Computed values

Within r²SCAN, monoclinic SnGe2SiSe4S4 (P2) is found to have a formation energy of -0.44 eV/atom. cubic BiAuCa was studied in r2SCAN-L (remark: doubtful: it includes the strain energy of another functional's geometry), where its formation energy equals -0.74 eV/atom. Within PBEsol, orthorhombic SnFeMn2 (Cmcm) is found to have a formation energy of 0.05 eV/atom. Within r²SCAN, monoclinic Ga6PAs5 (C2) is found to have a formation energy of -0.47 eV/atom.